bare (001) surface of monoclinic HfO<sub>2</sub>, surface Hf atom (bonded to 6 O, and to O of the adsorbate; 1.1 Å below the adsorbate-free surface's top heavy atom) beside intact adsorbed hexafluoroacetylacetone (enol), coverage 0.95 per nm²
functional: r2SCAN ΔSCF on r2SCAN+rVV10 geometries
remark: its lab check passed, but had no case like this; the surface is metastable, as it has a lower form; its calibration, in a metal, may not carry over; at best metastable, as a reacted form is lower; a bond of the surface opens; less sure for a transition metal in a compound
E<sub>B</sub>(Hf 4f7/2) (adsorbate-free surface E<sub>vac</sub> = 0, calibrated to one experimental line): 22.27 eV